## IrNi3Si4 [R3]
LDA results
density of states within about 0.2 eV of the Fermi level: 0.290 states/eV per atom

## GaAlNAs [P3m1]
r2SCAN results
density of states within about 0.2 eV of the Fermi level: 0.110 states/eV per atom

## NiTe, 2D sheet
LDA results
density of states within about 0.2 eV of the Fermi level: 0.931 states/eV per atom

## AgAu5AlSn [R3m]
RPBE results
density of states within about 0.2 eV of the Fermi level: 0.301 states/eV per atom